First-principles data

[r²SCAN] TaN (tantalum mononitride) in P-62m, ε-phase, shear on the (11-20) plane in the [0001] direction, all other stresses relaxed: true shear stress at a shear strain of 19.2% = 26.1 GPa, true shear stress at a shear strain of 21% = 25.0 GPa